Rh₂Si [Pnma, no. 62], Co₂Si-type, b < a < c, (101)[010] shear, all other stress components relaxed / RPBE / shear stress (true) at 15.8% applied shear strain: 9.33 GPa / shear stress (true) at 17.5% applied shear strain: 5.83 GPa
MgF₂ [P4₂/mnm, no. 136], rutile-type, (001)[010] shear, all other stress components relaxed / r2SCAN / shear stress (true) at 21% applied shear strain: 11.5 GPa / shear stress (true) at 24.5% applied shear strain: 13.2 GPa / shear stress (true) at 28% applied shear strain: 14.8 GPa / shear stress (true) at 31.5% applied shear strain: 16.3 GPa / shear stress (true) at 33.2% applied shear strain: 16.9 GPa / shear stress (true) at 35% applied shear strain: 17.0 GPa
Mo₃Al [Pm3̄n, no. 223], structure type Cr₃Si, shear plane (011), shear direction [100], other σij = 0 / RPBE / shear stress (true) at 1.4% applied shear strain: 1.42 GPa / shear stress (true) at 3.5% applied shear strain: 3.53 GPa / shear stress (true) at 7% applied shear strain: 6.98 GPa / shear stress (true) at 10.5% applied shear strain: 10.3 GPa / shear stress (true) at 14% applied shear strain: 13.4 GPa / shear stress (true) at 17.5% applied shear strain: 16.1 GPa
Co [P63/mmc], under a constant hydrostatic tension of 2 GPa, in shear on (0001) along [1-100], other stresses relaxed, stress and strain counted from the hydrostatic state / RPBE / shear stress (true) at 9.6% applied shear strain: 5.06 GPa / shear stress (true) at 10.5% applied shear strain: 4.73 GPa